First-principles data

The (100) surface of Y4Ru3Ni in I4/mmm (7.1 Å film) was studied in PET-OMat-S (machine-learned potential), where its specific surface energy equals 1.4 J m⁻².